Simulation summary

When NbC2O4 in Cm is calculated with r2SCAN, of the electrons alone, at long wavelengths, the birefringence Δn is 0.273 and the index of refraction is 2.052. When YSeCl in P2_1/m is calculated with r2SCAN, of the electrons alone, the birefringence Δn is 0.335 and the index of refraction is 2.022. We ran r2SCAN, of the electrons alone, at long wavelengths on NaPd2S3 in P6_3mc and found that its birefringence Δn is 1.264 and its index of refraction is 3.244. We ran HSE06, of the electrons alone, at long wavelengths on LiIn(CO3)2 in R-3 and found that its birefringence Δn is 0.225 and its index of refraction is 1.688.